Ba3NF3 (P21/m), (010) surface, 6.0 Å film by DFT (PBEsol) => surface energy 0.50 J/m²